ordered In0.5Ga0.5AlO3 (#146); DFT (PBEsol); mixing energy relative to GaAlO3 and InAlO3 in the R3c structure 15.96 meV/atom